{"compound": "ludlamite Fe3(PO4)2·4H2O", "method": "r2SCAN+U shifted to the HSE06 gap", "long-wavelength refractive index": 1.67, "optical permittivity ε_opt": 2.78, "refractive index n (λ = 589 nm)": 1.68, "static electronic birefringence": 0.028, "birefringence value (Δn) at λ = 589 nm": 0.029, "reciprocal dispersive power": 57, "experiment": "refractive index 1.675 (ludlamite, at 589 nm, single tabulated value), size of the birefringence 0.04 (ludlamite, single crystal, at 589 nm)"}